Simulation summary

HSE12 run on Nb-Ir-Zn compound Nb₃Ir₄Zn (space group P4/mmm), (110) facet, 8.1 Å thick film (remark: doubtful: it includes the strain energy of another functional's geometry) finished: surface energy = 2.9 J m-2
WC run on CdAg₂SiS₃Se (space group Cm), (010) facet, 15.7 Å thick film finished: electron affinity χ = 4.5 eV
DFT-HSE06 run on La5ZrZn6Sn6 (space group P31m), close pair finished: electronic DOS in a window of about ±0.4 eV centered on the Fermi energy = 0.289 states/eV per atom
OFR2 run on ordered WS₀.₅Se₁.₅ (space group Imm2), neutral native W interstitial, 24-atom simulation cell finished: calculated highest occupied to lowest unoccupied eigenvalue gap = 0.000 eV
DFT-r2SCAN run on BaPo (space group Fm3̄m) finished: mean atomic volume = 47 Å³ per atom
DFT (LDA) run on indium aluminum arsenide In₂AlAs₃ (space group P3̄m1), (101̄0) facet, 6.8 Å thick film finished: workfunction = 4.3 eV
DFT-r2SCAN run on Nb-V-Pd compound Nb₂VPd₉ (space group P4/mmm), neutral B interstitial, 24-atom simulation cell finished: net spin magnetic moment per cell = 7.421 μ_B
vdW-DF3-opt1 run on V-W-Sn compound VWSn (space group I4/mmm) finished: electronic DOS in a window of about ±0.2 eV centered on the Fermi energy = 0.971 states/eV per atom
DFT-HSE06 run on Ag-Sn compound Ag₃Sn, (100)-oriented film, ~9 Å thick ({11-20} of the parent hexagonal lattice), outermost Ag replaced by Au (remark: doubtful) finished: electronic DOS in a window of about ±0.2 eV centered on the Fermi energy = 0.377 states/eV per atom
DFT-PBEsol run on Y-Ni-Cu-Al compound Y₃Ni₂CuAl₃, (101̄0)-oriented film, around 12 Å in thickness, indices relative to the ordered structure's axes, outermost Y exchanged for La finished: calculated band gap Eg = 0.0 eV
DFT-HSE06 run on PdTl2 (space group I4/mcm) finished: electronic DOS in a window of about ±0.4 eV centered on the Fermi energy = 0.339 states/eV per atom
DFT-PBEsol run on lithium lead iodide Li₂PbI₄ (space group P1̄) finished: mean atomic volume = 34 Å³ per atom
r2SCAN+rVV10 run on Mo-Ni compound MoNi₅ (space group Cmmm), Fe atom occupying a Ni lattice site (site 3 of 3), on 1 of 30 sublattice sites finished: electronic DOS in a window of about ±0.4 eV centered on the Fermi energy = 0.983 states/eV per atom, near-EF spin polarization = -10.66 %, net spin magnetic moment per cell = 4.573 μ_B, highest spin moment of any atom = 2.993 μ_B
TM run on Zr-Nb-Zn compound ZrNbZn₆ (space group P4/mmm), neutral Zr vacancy, 32-site supercell, all Δμ = 0 relative to the elemental phases (remark: doubtful: it includes the strain energy of another functional's geometry) finished: ΔEf = 3.4 eV
DFT-HSE06 run on ordered Ba₀.₅Sr₀.₅O (space group P6̄m2), (112̄0) facet, 3.6 Å thick film finished: calculated Eg (direct) = 1.861 eV
DFT-PBEsol run on Pd-Au-Cu-Sn compound Pd₂AuCuSn₄ (space group P3̄m1), (101̄0) facet, 10.7 Å thick film finished: surface energy = 1.0 J m-2
AM05 run on titanium silicide TiSi (space group Cmcm) finished: electronic DOS in a window of about ±0.4 eV centered on the Fermi energy = 0.473 states/eV per atom
r2SCAN+rVV10 run on tungsten oxide WO₃ (space group P4̄2₁m), Co atom occupying a W lattice site, on 1 of 8 sublattice sites finished: net spin magnetic moment per cell = 3 μ_B, highest spin moment of any atom = 0.913 μ_B
DFT-r2SCAN run on Ti-Ru-Ir-Al compound Ti₂Ru₃Ir₃Al₄ (space group Imm2) finished: electronic DOS in a window of about ±0.4 eV centered on the Fermi energy = 0.248 states/eV per atom
DFT-PBEsol run on HgCd₂Ag₃P₃S₁₂ (space group C2) finished: formation enthalpy = -0.3 eV per atom
HISS+SOC run on potassium lead tin selenide K₂PbSn₂Se₄ (space group C2/m) finished: calculated Eg (direct) = 1.232 eV
HSE06+D3(BJ) run on BiSb₂Te₃ (space group P3̄m1), I atom occupying a Te lattice site (next to 3 Sb), on 1 of 18 sublattice sites (remark: doubtful: it includes the strain energy of another functional's geometry) finished: substitution energy = 0.3 eV
DFT-PBEsol run on RbH₂OF (space group Pnma), (010) facet, 4.1 Å thick film (remark: doubtful: the cells may differ in a second way, such as a distortion that only some of them made, so their differences needn't come from the stated change) finished: surface energy = 0.2 J m-2
DFT-HSE06 run on CoLuO₃ perovskite, (100) facet, 8.1 Å thick film finished: calculated band gap Eg = 2.7 eV